formula & system & theory & remark & initial-state Ga 1s binding-energy shift (relative to its element's mean in the defect-free film) [eV] & initial-state Ga 1s binding-energy shift (relative to the same atom without the defect) [eV] \\
\hline
a-GaZnO (Ga:Zn = 2:1) & Ga atom (bonded to 4 O; 3.65 Å from the defect) at an O vacancy with one H 2.5 Å away (charge -1; as H on metal; the missing O was bonded to 2 Ga and 2 Zn; the metals nearest to the vacant site are Zn at 1.6 Å, Ga at 2.1 Å, Ga at 2.2 Å, Zn at 2.4 Å and Ga at 3.6 Å) & r2SCAN meta-GGA & not checked against measurements; a learned potential made the glass; metals trap two of the electrons; without the cell's charged background, about 0.2 eV higher per unit of positive charge; with the core hole its sign may differ & 0.08 & 0.06 \\
a-GaZnO (Ga:Zn = 1:1) & Ga atom (bonded to 4 O; 2.76 Å from the defect) at an O vacancy holding one H (charge +1; as H on metal; the missing O was bonded to 1 Ga and 3 Zn; nearest metals Ga at 1.9 Å, Zn at 2.1 Å, Zn at 2.7 Å, Ga at 2.8 Å and Zn at 3.1 Å) & r2SCAN meta-GGA & not checked against measurements; a learned potential made the glass; without the cell's charged background, about 0.2 eV higher per unit of positive charge; with the core hole its sign may differ & -0.01 & 0.06 \\
Ga₂O₃ (amorphous) & Ga atom (bonded to 5 O; to 4 O without the defect; 3.43 Å from the defect) at an O vacancy (charge +2; the missing O was bonded to 3 Ga; nearest metals Ga at 1.9 Å, Ga at 1.9 Å, Ga at 2.0 Å, Ga at 3.1 Å and Ga at 3.2 Å) & r2SCAN meta-GGA & not checked against measurements; a learned potential made the glass; without the cell's charged background, about 0.2 eV higher per unit of positive charge; with the core hole its sign may differ & 0.01 & 0.17 \\
amorphous In-Ga-Zn oxide (In:Ga:Zn = 1:4:1) & Ga atom (bonded to 6 O; 2.85 Å from the defect) at interstitial H (charge +1; as a hydroxyl; nearest metals Zn at 2.5 Å, Ga at 2.6 Å, In at 2.6 Å, Ga at 2.8 Å and Ga at 2.8 Å) & r2SCAN meta-GGA & not checked against measurements; a learned potential made the glass; includes a lasting rearrangement of the glass; without the cell's charged background, about 0.2 eV higher per unit of positive charge; with the core hole its sign may differ & 0.37 & 0.03 \\
a-InGaO (In:Ga = 1:2) & Ga atom (bonded to 4 O; 3.89 Å from the defect) at interstitial H (charge -1; as a hydroxyl; nearest metals Ga at 2.4 Å, Ga at 2.4 Å, Ga at 2.5 Å, In at 2.6 Å and Ga at 3.1 Å) & r2SCAN meta-GGA & not checked against measurements; a learned potential made the glass; metals trap two of the electrons, and in HSE06 such forms are almost never as stable as charge +1; includes a lasting rearrangement of the glass; without the cell's charged background, about 0.2 eV higher per unit of positive charge; with the core hole its sign may differ & -0.12 & -0.31 \\
a-InGaO (In:Ga = 1:5) & Ga atom (bonded to 5 O; 3.50 Å from the defect) at an O vacancy with two H 4.2 and 7.2 Å away (charge +2; as one H on metal and a hydroxyl; the missing O was bonded to 3 Ga; the metals nearest to the vacant site are Ga at 1.9 Å, Ga at 2.2 Å, Ga at 2.3 Å, Ga at 3.0 Å and Ga at 3.0 Å) & r2SCAN meta-GGA & not checked against measurements; a learned potential made the glass; without the cell's charged background, about 0.2 eV higher per unit of positive charge; with the core hole its sign may differ & -0.23 & 0.36 \\
non-crystalline In–Ga–Zn oxide with [In]:[Ga]:[Zn] = 3:2:1 & Ga atom (bonded to 4 O; 2.95 Å from the defect) at an O vacancy (charge +2; the missing O was bonded to 1 In and 2 Ga; nearest metals Ga at 1.7 Å, In at 2.4 Å, Ga at 2.9 Å, Ga at 3.0 Å and In at 3.4 Å) & r2SCAN meta-GGA & not checked against measurements; a learned potential made the glass; includes a lasting rearrangement of the glass; without the cell's charged background, about 0.2 eV higher per unit of positive charge; with the core hole its sign may differ & 0.03 & 0.27 \\
a-InGaO (In:Ga = 2:1) & Ga atom (bonded to 4 O; 3.00 Å from the defect) at an O vacancy (charge 0; the missing O was bonded to 1 In and 2 Ga; nearest metals In at 1.8 Å, Ga at 1.8 Å, Ga at 2.7 Å, Ga at 3.0 Å and In at 3.6 Å) & r2SCAN meta-GGA & not checked against measurements; a learned potential made the glass; the structure isn't a minimum in HSE06; it may ionize in a larger cell; with the core hole its sign may differ & -0.04 & -0.13 \\
amorphous Ga-Zn oxide (Ga:Zn = 5:1) & Ga atom (bonded to 5 O; 2.38 Å from the defect) at interstitial H (charge +1; as a hydroxyl; nearest metals Ga at 2.4 Å, Ga at 2.4 Å, Ga at 2.6 Å, Zn at 2.7 Å and Zn at 3.1 Å) & r2SCAN meta-GGA & not checked against measurements; a learned potential made the glass; without the cell's charged background, about 0.2 eV higher per unit of positive charge; with the core hole its sign may differ & -0.23 & -0.08 \\